With DD-PBE0 on HSE06 geometries, we obtain for a missing In atom next to a missing P atom in ZB InP (charge +1, spin 1/2, about Cs symmetry, nucleus: P with 4 In at 2.55 to 2.57 Å, 4.07 Å from the atom with the most spin) (remark: the isotropic part lacks core polarization) a ³¹P isotropic hyperfine interaction a_iso of 22.4 MHz and a ³¹P anisotropic hyperfine coupling constant b (A∥ = a + 2b) of 16.5 MHz.

With hybrid DFT (HSE06), we obtain for a missing Ga atom next to a missing P atom in zincblende GaP (charge -1, spin 1/2, about Cs symmetry, nucleus: P with 4 Ga at 2.36 to 2.37 Å, 5.84 Å from the atom with the most spin, mean of 2 alike) (remark: this charge is never the stable one; the isotropic part lacks core polarization) a ³¹P isotropic hyperfine interaction a_iso of 23.5 MHz and a ³¹P anisotropic hyperfine coupling constant b (A∥ = a + 2b) of 2.60 MHz.

Calculations on C on O's site next to P on Si's site in α-quartz SiO2 (P3221) (charge 0, spin 1/2, about C1 symmetry, nucleus: P with 3 O at 1.57 to 1.58 Å and 1 C at 1.64 Å, part of the defect, 1.64 Å from the atom with the most spin) with hybrid DFT (HSE06) (remark: the isotropic part lacks core polarization) yield a ³¹P isotropic hyperfine interaction a_iso of -110 MHz and a ³¹P anisotropic hyperfine coupling constant b (A∥ = a + 2b) of 14.5 MHz.